Calculated properties

r2SCAN meta-GGA predicts that a small electron polaron in Ba2MgB6O12 in R-3, No. 148 has a trapping energy of 1.02 eV, a level below conduction band of 3.44 eV, a distortion energy of 2.42 eV and a hopping barrier of 1.02 eV. r2SCAN+rVV10 gives a small electron polaron in TeSe2 in R-3m, No. 166 (remark: no self-trapped carrier was found) a trapping energy of 0.00 eV.